Calculated properties

Crystal; Space group; Functional; Result
Cr1 F6 Mo1; R-3; r²SCAN+U; "maximum atomic magnetic moment μ_max 2.38 μB; magnetisation μ0M 0.00 T; min(E_non-FM) − EFM -8 meV per magnetic atom"
B2 O4 V1; P21/c; r²SCAN+DMFT at 600 K, paramagnetic; "maximum instantaneous local moment along a single axis (DMFT) 3.02 μB; max. long-lived local moment mz (DMFT, PM phase) 2.97 μB; DMFT band gap in the paramagnetic phase 4.3 eV"
O4 Si1 V2; Fd-3m; DFT-r2SCAN; enthalpy of formation -2.62 eV atom⁻¹
HgIn2Te3I2; C2; DFT-HSE06; calculated E_gap 1.85 eV